Simulation summary

[PBE+D3(BJ)] W2O3S3 (space group Cmm2): calculated bandgap = 0.0 eV
[PBE] HfCaH6 (space group No. 166): density of states within about 0.2 eV of the Fermi energy = 0.055 states/eV per atom